Calculated properties

tetragonal ordered Ge0.9Si0.1 (I-4m2, tetragonal)
functional: GFN1-xTB (tight binding)
G_Hill: 34.14 GPa
Young's modulus (Voigt–Reuss–Hill average): 87.87 GPa
single-crystal elastic constant C11: 117.7 GPa
single-crystal elastic constant C12: 39.07 GPa
single-crystal elastic constant C13: 50.68 GPa
single-crystal elastic constant C33: 102.4 GPa

hexagonal InS (P-6m2, hexagonal), in the unit cell of InSe
functional: PET-OMat-S+D3(BJ) (machine-learned potential)
G_Hill: 10.88 GPa
Young's modulus (Voigt–Reuss–Hill average): 25.81 GPa
single-crystal elastic constant C11: 54.29 GPa
single-crystal elastic constant C12: 13.69 GPa
single-crystal elastic constant C13: 3.35 GPa
single-crystal elastic constant C33: 11.20 GPa